According to HSE06 hybrid DFT, an interstitial chlorine atom in A-type La2O3 (remark: the guest may have taken a host atom's site; this charge state isn't settled) has a closest chlorine–lanthanum distance, charge state +3 of 2.87 Å, a closest chlorine–lanthanum distance, charge state +2 of 2.88 Å and a closest chlorine–lanthanum distance, charge state +1 of 2.89 Å.